DFT results

Q: What does r2SCAN+rVV10 give for argon in an interstitial position (Ar_i) in 2H-MoSe2?
A: The distance between Ar and its nearest neighbor Se in the 0 charge state is 2.76 Å.